ordered Mg₀.₇₅Zn₀.₂₅O [C2/c, monoclinic], Cu substituting for Zn, substituted fraction x = 1/4 by DD-PBE0 → computed gap between filled and empty levels 4.654 eV, net spin moment of the cell 1 μB, largest spin moment on one atom 0.799 μB
LaRhC₂ [P4₁, tetragonal], Ni substituting for Rh, substituted fraction x = 1/8 by DFT-r2SCAN → computed gap between filled and empty levels 0.000 eV
Ba2WO5 [Pnma], Ti substituting for W, 1 in 4 by DFT-HSE06 → computed gap between filled and empty levels 2.115 eV, net spin moment of the cell 2 μB, largest spin moment on one atom 0.640 μB
In2Ga6As5Sb3 [P3m1], P substituting for As (site 3 of 5), 1 in 15 by r²SCAN+D3(BJ) → computed gap between filled and empty levels 0.000 eV
ordered Pb₂SnS₁.₅Se₁.₅ [Pmm2, orthorhombic], neutral S monovacancy (site 1 of 3), supercell size: 24 atoms by DFT-r2SCAN → computed gap between filled and empty levels 0.039 eV
PbSnSeTe [R-3m], Br substituting for Te (next to 6 Sn), 1 in 8 by DFT-HSE06 → computed gap between filled and empty levels 0.000 eV
ordered W₀.₂₅Mo₀.₇₅S₁.₅Te₀.₅ [Pm, monoclinic], Fe substituting for Mo (site 1 of 3), substituted fraction x = 1/6 by DFT (LDA) → computed gap between filled and empty levels 0.000 eV
ordered In₀.₂Ga₀.₈Sb [I-4, tetragonal], Pb substituting for Ga, substituted fraction x = 1/12 by r²SCAN+rVV10 → computed gap between filled and empty levels 0.000 eV
Cs₂NbSBr₅ [I4mm, tetragonal], neutral Br-on-S antisite defect, supercell size: 36 atoms by SCAN0 → computed gap between filled and empty levels 2.537 eV, net spin moment of the cell 1 μB, largest spin moment on one atom 0.793 μB
Hg₅ZnSeTe₅ [P1, triclinic], S substituting for Te (site 2 of 5), substituted fraction x = 1/15 by DFT (LDA) → computed gap between filled and empty levels 0.000 eV
Cs₂Ga₃ [Fmmm, orthorhombic], neutral Ga monovacancy (4-fold site), supercell size: 30 atoms by DFT-r2SCAN (remark: doubtful: the moment doesn't fit the electron count, so bands are partly filled on this k-mesh) → computed gap between filled and empty levels 0.000 eV
scheelite-type YVO4 [I41/a], Cu substituting for V, 1 in 4 by DFT-HSE06 → computed gap between filled and empty levels 1.232 eV, net spin moment of the cell 4 μB, largest spin moment on one atom 0.876 μB
Ga4AlP4As [I-4m2], neutral Al-on-P antisite (next to 2 Al and 2 Ga), 50-atom cell by HISS → computed gap between filled and empty levels 0.747 eV, net spin moment of the cell 2 μB, largest spin moment on one atom 0.307 μB
cubic GaN, Cr substituting for Ga, 12.5% Cr doping by DFT (LDA) → computed gap between filled and empty levels 0.000 eV
SrTeO₄ [I4₁/a, tetragonal], neutral Sr monovacancy, supercell size: 24 atoms by DFT-HSE06 → computed gap between filled and empty levels 0.000 eV, net spin moment of the cell 2 μB, largest spin moment on one atom 0.444 μB
In5Al3P7As [R3m], neutral In vacancy (site 2 of 5), 64-atom cell by vdW-DF → computed gap between filled and empty levels 0.000 eV
BaMgS₂O₈ [R-3, rhombohedral], neutral S monovacancy, supercell size: 48 atoms by DD-PBE0 → computed gap between filled and empty levels 5.258 eV, net spin moment of the cell 6 μB, largest spin moment on one atom 1.487 μB
BaCu₄Se₃ [Cmcm, orthorhombic], Bi substituting for Se (6-fold site), substituted fraction x = 1/12 by DFT-r2SCAN → computed gap between filled and empty levels 0.000 eV
chalcopyrite AgGaSe2 [I-42d], Te substituting for Ag, 1 in 8 by DFT-PBEsol → computed gap between filled and empty levels 0.000 eV
KPbP [P6₃mc, hexagonal], C substituting for P, 25% C doping by PBEsol+SOC → computed gap between filled and empty levels 0.000 eV
Na₂CaP₂O₇ [P-1, triclinic], neutral P monovacancy (site 1 of 2), supercell size: 48 atoms by HISS → computed gap between filled and empty levels 3.425 eV, net spin moment of the cell 5 μB, largest spin moment on one atom 1.496 μB
Rb₂Ag₄S₃ [C2/m, monoclinic], Se substituting for S (site 2 of 3), substituted fraction x = 1/12 by DFT-PBEsol → computed gap between filled and empty levels 0.046 eV
Mo3VTe8 [P-6m2], neutral V-on-Te antisite (site 1 of 4), 36-atom cell by rVV10 (remark: doubtful: the moment doesn't fit the electron count, so bands are partly filled on this k-mesh) → computed gap between filled and empty levels 0.000 eV
ordered In₀.₈₇₅Al₀.₁₂₅P₀.₅As₀.₅ [Pm, monoclinic], neutral In monovacancy (site 5 of 7), supercell size: 32 atoms by DFT-HSE06 (remark: doubtful: a missing or small moment may come from starting with too little spin, or none) → computed gap between filled and empty levels 0.000 eV